Simulation summary

When a surface Co atom (bonded to H and 9 Co, and to Si of the adsorbate; 0.1 Å above the adsorbate-free surface's top heavy atom) beside the adsorbed product of the step SiH2Cl* → SiH2* + Cl* (earlier: SiH2Cl2 dissociates at its bond to Cl) on pristine Co(0001) (coverage 1.19 per nm²) is calculated with r2SCAN+rVV10 (remark: the product may have lower forms), the cobalt–hydrogen bond length is 1.63 Å, the shortest Co–Co bond is 2.42 Å, the largest bonded Co–Co distance is 2.55 Å and the interatomic distance of the Co-Si bond (substrate to adsorbate) is 2.24 Å.